NaBa2H2I3 [I4/mmm] by r²SCAN => pressure coefficient of the mean refractive index 32.72 10⁻³ per GPa, maximum stress-optic constant C 7.39 per TPa, maximum acousto-optic figure of merit M_2 for longitudinal waves 46 10⁻¹⁵ s³/kg
BaCdO2 [Pnma] by r2SCAN, of the electrons alone, at long wavelengths => optical index n 2.160, birefringence δ 0.023
BiBr3 [P21/c] by r2SCAN+D4, averaged at 300 K => avg. m_h* 3.54 mₑ
ZnAu2O4 [C2/c], temperature: 300 by r²SCAN => proportion of heat-carrying phonon scattering due to four-phonon interactions in an r2SCAN BTE calculation at 300 K 24 %, Λ_50 at 300 K (phonon BTE, r2SCAN) 9.5 nm